Simulation summary

GaBO2S [Ima2] by PBEsol → m<sub>e</sub>* 0.36 m_0
Ru7Si4 [P-6m2] by WC → volume 14.1 Å³ per atom
C<sub>3</sub>Si<sub>5</sub> [No. 8] by PBEsol → density ρ 2.736 g/cm^3, ⟨d<sub>NN</sub>⟩ 1.777 angstrom, cell parameter a 10.52 angstrom, length of lattice vector b 3.322 angstrom, length of lattice vector c 7.462 angstrom, angle between the a and c axes of the conventional cell 124.8 degrees
PtHf<sub>3</sub>S<sub>8</sub> [No. 10] by PBE+D3(BJ) → density ρ 6.579 g/cm^3, ⟨d<sub>NN</sub>⟩ 2.485 angstrom, cell parameter a 8.141 angstrom, length of lattice vector b 3.587 angstrom, length of lattice vector c 8.539 angstrom, angle between the a and c axes of the conventional cell 92.59 degrees